Simulation summary

Task: estimate the r2SCAN result for an O atom (bonded to 1 In and 3 Zn; 2.63 Å from the defect) at interstitial H (charge -1; as a hydroxyl; nearest metals Zn at 2.3 Å, Zn at 2.4 Å, Zn at 2.5 Å, Zn at 2.7 Å and Zn at 2.9 Å) in In-Zn-O in the amorphous phase (In:Zn at. ratio 1:3) (remark: such values missed their lab check; a learned potential made the glass; it may ionize in a larger cell; metals trap two of the electrons, and in HSE06 such forms are almost never as stable as charge +1; includes a lasting rearrangement of the glass).
Answer: NQCC C_Q for ¹⁷O 2.74 MHz and electric field gradient asymmetry parameter 0.12

Q: What does r2SCAN give for a N interstitial defect (N_i) in 4H-SiC (space group P6_3mc) (4H polytype, charge 0, Cs symmetry, local vibrational mode: the highest of 4, mainly a stretch of C-N)?
A: The wave number within the harmonic approximation is 1331 cm^-1, the harmonic wavenumber after ¹⁴N → ¹⁵N isotopic substitution at the defect N atom is 1311 cm^-1 and the wavenumber ν̃ in the harmonic approximation (C-13 rather than C-12 at a site 1.38 Å away from the defect's N) is 1305 cm^-1.

Q: What does HSE06 give for interstitial O in zinc-blende InP (space group F-43m)?
A: The dNN(O–P) at q = 0 is 1.59 angstrom.

Q: What does harmonic transition-state theory on optB88-vdW//rev-vdW-DF2 give for the reaction Ti(N(CH3)2)3(Cp)* → Ti(cyclo[CCHCHCHCH])(N(CH3)2)3* + H* on Al-terminated Al3Ti(110) (remark: the same calculation in rev-vdW-DF2 missed its lab check on barriers)?
A: The decadic logarithm of the forward rate coefficient in s⁻¹ at 200 °C is 1.5, the decadic logarithm of the forward rate coefficient in s⁻¹ at 300 °C is 3.4, the decadic logarithm of the forward rate coefficient in s⁻¹ at 400 °C is 4.8, the 300 °C reverse rate constant per site at unit coverages, log10(k/s⁻¹) is 2.5 and the base-10 logarithm of the reactive sticking coefficient at 300 °C is -6.8.

Q: What does ωB97M-V//PBE0-D3(BJ) give for the gas-phase reaction Ta(NtBu)(NEt2)3 + H2O → Ta(NtBu)(NEt2)2(OH) + HNEt2 (remark: not checked against measurements)?
A: The heat of reaction at 298 K (ΔH, negative if exothermic) is -50.4 kJ/mol, the ΔG_rxn at 298 K and 1 bar is -64 kJ/mol, the ΔG_rxn at 500 K and 1 bar is -76 kJ/mol and the ΔG_rxn at 700 K and 1 bar is -88 kJ/mol.

Q: What does PBEsol on r²SCAN geometries give for glide on (0001) with slip vector 1/3[1-100] in aluminum nitride (AlN) (space group P6_3mc) (glide set, hole-doped to 10×10²⁰ h⁺/cm³) (remark: not checked against measurements)?
A: The unstable SFE with out-of-plane relaxation only is 2036 mJ/m² and the generalized stacking fault energy (GSFE) at the end of the slip path, relaxed only normal to the fault plane is 194 mJ/m².

Task: estimate the PBEsol result for a 2-atom Mo cluster on bare RuO2(110) (lowest form found, unreacted with the surface) (remark: the same calculation in r2SCAN+rVV10 missed its lab check; a much lower form may have been missed; rests on an intact structure that is metastable against reacting with the surface; the slab's magnetism may be an artefact).
Answer: formation energy per atom with respect to bulk metal 1.56 eV and per-atom atomization energy of the supported cluster, to free atoms and the bare surface 5.56 eV

Task: estimate the optB88-vdW//rev-vdW-DF2 result for MoOBr3 on the (111) surface of molybdenum (remark: the same calculation in rev-vdW-DF2 missed its lab check; some starts fell apart, so it may be short-lived).
Answer: adsorption energy (negative values indicate binding) -5.61 eV and formation energy ΔEf with respect to solid molybdenum and gaseous HBr, H2O and H2 -6.64 eV

Task: estimate the HSE06 result for a silicon dangling bond with three oxygen back bonds near the interface between SiO2 and Si(001) (model 3) (3.6 Å into the amorphous SiO2 from interface 2, total charge 0, reaction: Si• + HCl → Si-Cl + H) (remark: one path at one site in one model; the released atom ends up bonded, not free; not checked against measurements).
Answer: activation energy of the forward reaction 0.42 eV

Q: What does r²SCAN-D4//ωB97X-D3(BJ) give for the gas-phase dissociative ionization e⁻ + BEtCl → BEt⁺ (rearranged) + Cl + 2 e⁻ (remark: not checked against measurements)?
A: The minimum energy thermochemically required for the reaction at 0 K is 12.56 eV.

Q: What does r²SCAN+rVV10 give for Fe(acac)3 on an unpassivated Cu(111) surface (associative (non-dissociative) adsorption at 0.67 nm⁻²) (remark: partly dissociated, with a bond stretched by over 18%)?
A: The deformation energy of the substrate is 0.23 eV, the deformation energy of the adsorbate is 1.92 eV, the interaction energy of the deformed adsorbate and surface is -4.14 eV and the non-local van der Waals contribution to the adsorption energy is -1.51 eV.

Task: estimate the r²SCAN+rVV10 result for a cluster of 5 Ni atoms on a MoSe2 monolayer (remark: this method missed its lab check; reactions weren't searched for, so a lower one may exist).
Answer: ΔE (surface-bond-breaking vs lowest-energy intact configuration) -2.52 eV

Task: estimate the LDA result for rock salt Al0.67Sc0.33N with Y on 12.5% of the cation sites (stress-free, one quasi-random Al26Sc16Y6N48 cell) (remark: not checked against measurements).
Answer: unit-cell dimension a 4.305 angstrom

Task: estimate the DD-PBE0 result for one extra H2O molecule (intact or dissociated into two OH groups) in amorphous In-Ga-Zn-O (In:Ga:Zn = 2:1:1) (at a site beside a void where it rests at charge 0 as two hydroxyls, with O bonded to Zn at 2.06 Å, In at 2.11 Å, and O bonded to Ga at 1.85 Å, Zn at 2.04 Å) (remark: a learned potential made the glass; not checked against measurements, and a related check on crystals missed; one site in one model).
Answer: ΔE(molecule → 2 OH) -0.45 eV

Task: estimate the r²SCAN with HSE06 band edges result for Mg replacing Ga (Mg_Ga) in β-Ga2O3 (space group C2/m) (at the 4i position with 6 O nearest neighbours, average bond length 2.00 Å, with elemental reservoirs) (remark: not checked against measurements).
Answer: formation energy (EF = Eg/2) -0.54 eV and energetically most favorable charge state, Fermi level halfway between VBM and CBM -1 e

Task: estimate the scalar-relativistic r²SCAN result for an isolated Te⁰–Pb⁰ atom pair (lowest-energy state found, separate α and β spatial orbitals).
Answer: ⟨S²⟩ at 1.5 Å 0.00, ⟨S²⟩ at 1.6 Å 0.00, ⟨S²⟩ at 1.8 Å 0.00, ⟨S²⟩ at 2 Å 0.00, ⟨S²⟩ at 2.2 Å 0.00 and ⟨S²⟩ at 2.4 Å 0.00

Q: What does transition-state theory on optB88-vdW//r²SCAN+rVV10 give for the reaction O-H* + MoO2Cl2 → O-MoO2Cl* + HCl at a full inhibitor layer of butylphosphonic acid (bound by BuPO3H2 + OH* → PC4H10O3* + H2O; 3.4 per nm²) on amorphous TiO2 with 4.1×10¹⁴ OH/cm² (surface cell area 1.46 nm², p = 10 Pa) (remark: not checked against measurements; a higher saddle may lie on the way; an unconfirmed saddle; one patch of a glass that a learned potential made; the separated products may be too high; with estimated vibrations)?
A: The log10(r_net / s⁻¹) per site at 250 °C, competing reactions neglected is -22.4, the log10(r_net / s⁻¹) per site at 400 °C, competing reactions neglected is -17.6 and the log10(r_net / s⁻¹) per site at 550 °C, competing reactions neglected is -14.5.

Task: estimate the RPBE//r²SCAN+rVV10 result for the etch step (*O)3SiF + HF(g) + HF(g) → (*O)2SiF2 + *OH + HF(g) (HF breaking the Si-O back bond, with a second HF as the proton's relay) on low-cristobalite SiO2(101) surface with 4.9 F per 100 Å² (computational cell spanning 1.63 nm² in the surface plane) (remark: not checked against measurements; a better way to the gas may need less).
Answer: desorption energy of the gas-phase product 0.14 eV

Task: estimate the LAK on r²SCAN geometries result for Si3Ge (P-4m2 phase) in which phosphorus substitutes for 2.08% of the germanium (2.5×10²⁰ P atoms per cubic centimeter) (ordered alloy, periodic dopants in charge state q = 0, undoped lattice parameters from r2SCAN, w/o SOC) (remark: not checked against measurements; the sampled k-points may miss some valleys).
Answer: EF − E_CBM 0.221 eV

Task: estimate the RPBE result for migration of the Au_Ti–V_Ti pair in C54-TiSi2 (path: the lowest for long-range travel along one line) (remark: a rival form or path lies close; not checked against measurements).
Answer: lowest principal value of the migration dipole tensor, P_saddle − ⟨P_ground⟩ with the ground state averaged over its orientations (positive when it dilates the lattice) 0.3 eV, intermediate principal value of the saddle-point elastic dipole tensor relative to the orientation-averaged ground state (positive = expansive) 6.4 eV and largest principal value of the saddle-point elastic dipole tensor relative to the orientationally averaged ground-state dipole tensor (positive for lattice expansion) 16.9 eV

Task: estimate the PBEsol result for an anatase TiO2 supercell of 16 formula units with 2 Ti replaced by Gd and 1 O vacancy (most favorable arrangement found, P1 symmetry, no external stress, a ≤ b in the ideal anatase frame) (remark: not checked against measurements; the anatase cell is probably only metastable; the cell is polar, so this may be a frozen ferroelectric's response; includes local shifts around the defects).
Answer: ionic polarization P_ion (nominal charges) 6.4 μC/cm²

Q: What does rev-vdW-DF2 give for SiIN(C(CH3)(NCH3))(CH3)_ad → Me-amd_ad + SiI_ad at the (100) surface of Ni2Si (δ phase, Ni-terminated, b < a < c) (Me-amd: N,N'-dimethylacetamidinate) (remark: not checked against measurements; an adsorbate has partly split; a bond is so stretched that an adsorbate may be little more than its pieces)?
A: The ΔE_rxn (species adsorbed separately) is 0.15 eV.

Task: estimate the ωB97M-V//ωB97X-D3(BJ) result for the gas-phase dissociation FeCpMe(CO)⁺ → FeCp(CO) + CH3⁺ (remark: not checked against measurements; a ground state's spin is unsure).
Answer: reaction energy for dissociation at 0 K 4.46 eV

Task: estimate the scalar-relativistic PBE0 result for an isolated As⁰–Pd⁰ atom pair (lowest-lying state found, measured from the free-atom dissociation limit) (remark: not checked against measurements).
Answer: E_int at R = 2.2 Å -1.866 eV